trigonal Ti5VAl2C4 (P3m1) by DFT-PBEsol => resistivity at 300 K 33 μΩ cm
fcc Ca, uniaxial [111] strain of +1.5% by DFT (r2SCAN) => resistivity at 300 K 6 μΩ cm [experiment: unstrained Ca (Fm-3m): resistivity 3.36 μΩ cm (electrical conductivity)]
tetragonal Mg2RhAu4 (I4/mmm) by DFT (r2SCAN) => resistivity at 300 K 13 μΩ cm
tetragonal MgPt2In (P4/mmm) by DFT (r2SCAN) => resistivity at 300 K 4 μΩ cm